Computed values

Q: What does r²SCAN+rVV10 give for a free-standing (001) film of 6 cation layers cut from anatase (I41/amd) TiO2 (2×2 cell, with 3 HCl taken up on each face per 57 Å² cell) (remark: not checked against measurements; sensitive to the arrangement of H)?
A: The mean bond length in cation layer 1 (counted from the face with the higher vacuum level) is 1.974 Å, the mean bond length in cation layer 2 (counted from the face with the higher vacuum level) is 1.943 Å, the mean bond length in cation layer 3 (counted from the face with the higher vacuum level) is 1.945 Å, the mean bond length in cation layer 4 (counted from the face with the higher vacuum level) is 1.945 Å, the mean bond length in cation layer 5 (counted from the face with the higher vacuum level) is 1.945 Å and the mean bond length in cation layer 6 (counted from the face with the higher vacuum level) is 1.968 Å.

Q: What does ωB97M-V//ωB97X-D3(BJ) give for the gas-phase dissociative electron attachment e⁻ + WO2(NMe2) → WO(NMe2)⁻ + O (remark: not checked against measurements; a ground state's spin is unsure)?
A: The thermochemical threshold energy at 0 K is 6.20 eV.

Task: estimate the GGA-PBEsol result for Zn$_2$La (space group Imma, orthorhombic) (r2SCAN-relaxed structure, a < c < b).
Answer: ballistic conductance per area (across the (001) plane) 0.483 ×10¹⁵ S/m², ballistic conductance per area (across the (100) plane) 0.525 ×10¹⁵ S/m², ballistic conductance per area (across the (010) plane) 0.540 ×10¹⁵ S/m², ballistic conductance per area (across the (110) plane) 0.558 ×10¹⁵ S/m², ballistic conductance per area (across the (101) plane) 0.516 ×10¹⁵ S/m² and ballistic conductance per area (across the (011) plane) 0.520 ×10¹⁵ S/m²

Task: estimate the harmonic transition-state theory on rev-vdW-DF2 result for the reaction Ta(Cp)* → Ta(cyclo[CCHCHCHCH])* + H* on Si-terminated TaSi2(10-12) (remark: this method missed its lab check on barriers).
Answer: log10 of the forward rate constant in s⁻¹ (200 °C) -4.1, log10 of the forward rate constant in s⁻¹ (300 °C) -1.2, log10 of the forward rate constant in s⁻¹ (400 °C) 0.8 and log10 of the backward rate constant in s⁻¹ (300 °C, per site at unit coverages) 0.7

Task: estimate the PBE0-D3(BJ) result for the gas-phase reaction InCl2(NiPr2) → InCl2 + NiPr2.
Answer: In-N distance to the leaving ligand in the reactant 2.004 Å, total Wiberg-Mayer bond order to the leaving ligand 0.94, relaxed force constant of the bond that breaks 262 N/m, Bader charge on the leaving ligand in the reactant -0.41 e and electronic dissociation energy to unrelaxed fragments 245 kJ/mol

Q: What does ωB97M-V/SMD//B3LYP-D4 give for the aqueous cleavage of the B-N bond of B(NH2)(OH)-NHB(NH2)2 (a cluster model of boron nitride) by HF with H3O⁺ (3 further explicit waters, etchant at 1 mol/L, its parts already together, associative path) (remark: this method missed its lab check; no saddle was found, so a constrained structure stands in for it)?
A: The electronic energy of the third transition state relative to the separated reactants (B-N breaks) is -86.3 kJ/mol.

Task: estimate the r²SCAN+rVV10//rev-vdW-DF2 result for N$_2$O* → N$_2$* + O* on Ru(0001) already carrying 7.9 × 10¹⁴ CO/cm² (slab area 1.02 × 10⁻¹⁴ cm² per cell) (remark: not checked against measurements).
Answer: reaction energy (each species adsorbed separately) -2.75 eV

Task: estimate the r²SCAN + Boltzmann transport with a constant mean free path result for NaSnS2 (space group R-3m) (r2SCAN structure) (remark: this method missed its lab check; the lattice has imaginary phonons at 295 K in one or more functionals; a component's sign depends on the scattering that is assumed; so anisotropic that a polycrystal's value can lie far from the mean).
Answer: ordinary weak-field Hall coefficient at 295 K (negative if electron-like) (field along a) 0.456 ×10⁻¹⁰ m³/C, ordinary weak-field Hall coefficient at 295 K (negative if electron-like) (field along c) -3.88 ×10⁻¹⁰ m³/C and ordinary weak-field Hall coefficient at 295 K (negative if electron-like) (averaged over directions) -0.988 ×10⁻¹⁰ m³/C